Compound	Space group	Case	Functional	Remark	Result
(010)-oriented FeSc2Si2 surface	C2/m, #12	d_slab = 7.9 Å	r2SCAN meta-GGA	-	density of states within about 0.2 eV of the Fermi level 0.645 states/eV per atom; spin polarisation near the Fermi level -26.34 %; largest spin moment on one atom 2.544 μB
B5N3P2	R3m, #160	neutral vacant N site (VN) (site 3 of 3), 40-atom supercell, referenced to the pure elements	DFT-LDA	doubtful: it includes the strain energy of another functional's geometry	formation energy 3.96 eV
BiAuPd4Mg2	R-3m, #166	neutral vacant Au site (VAu), 32-atom supercell, referenced to the pure elements	r2SCAN meta-GGA	-	formation energy 1.69 eV
Al3Rh2Ti	P4/mmm, #123	-	DFT (PBEsol)	without LO-TO splitting	highest zone-center phonon frequency 397 cm⁻¹